Simulation summary

Compound & Space group & System & Theory & E_vac − EF [eV] \\
\hline
tetragonal NbW9 & #123 & (110) facet & r2SCAN & 4.77 \\